First-principles data

formula  space group  case  method  remark  result  experiment
hafnium aluminum carbide (HfAlC₂)  R3̄m  ε_biax = +2% in the (0001) plane, all other strains zero  LAK  -  DOS near E_F (about ±0.2 eV) 0.503 states/eV per atom; Fermi-surface average of v_F 4.658 10⁵ m/s; strain energy 14.17 meV/atom; average in-plane stress (tensile positive) 9.856 GPa  -
vanadium titanium silicide (VTi₂Si₆)  Fmmm  -  SevenNet-l3i5 (machine-learned potential)  -  enthalpy of formation -0.42 eV/atom  -
WMo3N4  P-3m1  -  GGA-PBEsol  -  DOS near E_F (about ±0.2 eV) 0.360 states/eV per atom; modulus of rigidity (Hill average) 230.5 GPa; Young's modulus (Voigt–Reuss–Hill average) 577.7 GPa; elastic stiffness constant C11 659.0 GPa; elastic stiffness constant C12 234.8 GPa; elastic stiffness constant C13 231.3 GPa  -
Li₂SbNbO₆  R3̄  +1.5% [0001] uniaxial strain  WC  -  calculated direct gap E_g,dir 3.284 eV  -
Zn2GeSnO6  R3  -  MACE-MPA-0+D3(BJ) (machine-learned potential)  -  minimum optical phonon frequency ω_min at the Γ point (imaginary modes negative) 116.4 cm^-1  -
cubic MoC  -  -  r²SCAN  -  enthalpy of formation 0.11 eV/atom  MoC (phase not stated): formation enthalpy = -2 kcal/mol, or -0.0434 eV/atom (298 K)
Ba2SrTi3O9  P4mm  +3% biaxial strain in the (100) plane  GGA-PBEsol  -  strain energy 14.90 meV/atom; average in-plane stress (tensile positive) 5.957 GPa  -
tungsten titanium oxide (WTiO₄)  Imm2  (001) biaxial strain, ε = +3.6%  GGA-PBEsol  -  lattice constant a 4.141 Å; lattice constant b 6.781 Å; lattice constant c 6.821 Å; D_calc 5.127 g cm⁻³; average distance from each atom to its closest neighbor 1.866 Å; min. W–1NN distance 1.831 Å  -
SbRb3  Fm-3m  on the lattice of SbK3  SCAN  -  calculated energy band gap 1.50 eV  SbRb3 (cubic, Li3Bi type, Fm-3m): band gap = 1.0 eV (p-type)
Ga₃NPAs  Imm2  -  r²SCAN  without LO-TO splitting  maximum zone-center phonon frequency (no LO-TO splitting) 472 cm^-1  -
CeB3C3  R3m  +3% biaxial strain in the (0001) plane, other dimensions held  r²SCAN  doubtful  DOS near E_F (about ±0.2 eV) 0.235 states/eV per atom; spin polarization around the Fermi energy 29.31 %; maximum local spin moment 0.724 μ_B  -
iron zinc telluride (FeZnTe₂)  P4̄m2  -  LDA  -  maximum local spin moment 2.922 μ_B  -
Ga₃Al₃P₄As₂  Pmm2  +2% [010] uniaxial strain  GGA-PBEsol  -  calculated direct gap E_g,dir 1.196 eV  -
CsSnClI₂  Pmmm  -0.5% [010] uniaxial strain  PBE+D3(BJ)  -  electron band mass 0.82 mₑ  -
AgNO2  Imm2  +1.2% uniaxial strain along [100]  rVV10  -  calculated direct gap E_g,dir 1.645 eV  -
barium strontium ruthenium oxide (BaSrRu₂O₆)  Fm3̄m  -  r²SCAN  -  DOS near E_F (about ±0.2 eV) 0.266 states/eV per atom; spin polarization around the Fermi energy -57.62 %; maximum local spin moment 1.433 μ_B  -
K₂CdSiSe₄  I4̄  +1% [110] uniaxial strain  PET-OMAD-S (machine-learned potential)  -  strain energy -0.128 meV/atom; uniaxial stress (+ tensile, − compressive) -0.127 GPa  -
TaNbN2  Imm2  -  GGA-PBE  without LO-TO splitting  maximum zone-center phonon frequency (no LO-TO splitting) 581 cm^-1  -
yttrium thallium bromide (YTlBr₄)  Cmmm  +2.25% [001] uniaxial strain  GGA-PBEsol  -  longest center-to-vertex distance in the Br coordination polyhedron 2.840 Å; mean transverse strain ε_trans -0.732 %  -
intermetallic Co₂Cu₂InAl  P6̄m2  -  AM05  -  magnetization M 0.31 μB per atom  -
GeSi₄C₅  R3m  (0001) biaxial strain, ε = -1.5%  GGA-PBE  -  calculated energy band gap 1.45 eV  -
VTe2  -  sheet  WC  doubtful  magnetization M 0.16 μB per atom  -
lutetium gallium yttrium nitride (LuGaYN₃)  Imm2  -  PET-OMAD-S (machine-learned potential)  -  enthalpy of formation -1.12 eV/atom  -
Al₂AsSb  P4̄m2  -  TPSS  -  electron band mass 0.15 mₑ  -